[HISS] Ba3FeSn2O9 in P-3m1: calculated band-gap energy = 0.00 eV
[DFT-PBEsol] Cu3Sn, (111) film, about 9 Å thick, with Pt for the outermost Sn: mean nearest-neighbour distance = 2.569 Å, z_max − z_min of the atomic positions = 6.331 Å, distance from a substituted site to the nearest host atom in the film = 2.565 Å
[DFT-PBEsol] TiNb3Ga2, (010)-oriented film, about 13 Å thick (on the ordered crystal's own axes), with Al for the outermost Ga: mean nearest-neighbour distance = 2.751 Å, z_max − z_min of the atomic positions = 10.78 Å, distance from a substituted site to the nearest host atom in the film = 2.757 Å
[DFT-r2SCAN] RhNi2Te6 in P-31m, (11-20) surface, 10.1 Å film: surface energy = 0.59 J/m2